Computed values

## pristine (10-10) facet of AlN, recoil ejection of Al from the surface, initial kinetic energy 15.51 eV on the Al atom 0.21 Å beneath the highest atom (Al-N bonds to the surface: 3), velocity 25° from the outward normal at a random open azimuth, 0.93 nm² cell, 0 K, one trajectory
r2SCAN molecular dynamics results
rise of the Al (at 55.62 fs): 3.56 Å
rise of the Al (at 67.84 fs): 4.02 Å
rise of the Al (at 83.01 fs): 4.50 Å